Calculated properties

Crystal; Space group; Case; Theory; Calculated Eg [eV]
C10H8N2; P21/c; +1% uniaxial strain parallel to [001]; RS-DDH; 5.81